{"compound": "amorphous InGaZnO4 (cooled at 3 K/ps)", "system": "In atom (bonded to 4 O; 3.42 Å from the defect) at interstitial H (charge -1; as H on metal; nearest metals Ga at 1.6 Å, Zn at 2.0 Å, Ga at 2.7 Å, Ga at 2.8 Å and Zn at 3.0 Å)", "method": "HSE06 on r²SCAN geometries", "remark": "such values missed their lab check, which had only other elements; a learned potential made the glass; usually not the lowest form at this charge", "¹¹⁵In C_Q [MHz]": -281}